## YIrSn3 (space group I4mm), 119Sn Mössbauer spectrum
r2SCAN meta-GGA results
site-averaged isomer shift δIS (CaSnO3 or SnO2 reference): 1.95 mm/s

## Sr2Mg3ZnSn4 (space group P-4m2), 119Sn Mössbauer spectrum
r2SCAN meta-GGA results
site-averaged isomer shift δIS (CaSnO3 or SnO2 reference): 2.02 mm/s

## Sn7Cl2F12 (space group P-6, No. 174), 119Sn Mössbauer resonance
r2SCAN meta-GGA results
site-averaged isomer shift δIS (CaSnO3 or SnO2 reference): 4.18 mm/s

## SrCa2Sn9 (space group P4/mmm), 119Sn Mössbauer spectrum
r2SCAN meta-GGA results
site-averaged isomer shift δIS (CaSnO3 or SnO2 reference): 2.60 mm/s

## Ca2Rh3IrSn4 (space group P-4m2, No. 115), 119Sn Mössbauer resonance
r2SCAN meta-GGA results
site-averaged isomer shift δIS (CaSnO3 or SnO2 reference): 1.64 mm/s

## Pd2AlSn4 (space group R-3m, No. 166), 119Sn Mössbauer resonance
r2SCAN meta-GGA results
site-averaged isomer shift δIS (CaSnO3 or SnO2 reference): 2.17 mm/s

## NaEuPd2Sn4 (space group Amm2, No. 38), 119Sn Mössbauer resonance
r2SCAN meta-GGA results
site-averaged isomer shift δIS (CaSnO3 or SnO2 reference): 2.13 mm/s

## Co6Sn4B (space group P63/mmc), 119Sn Mössbauer spectrum
r2SCAN meta-GGA results
site-averaged isomer shift δIS (CaSnO3 or SnO2 reference): 1.62 mm/s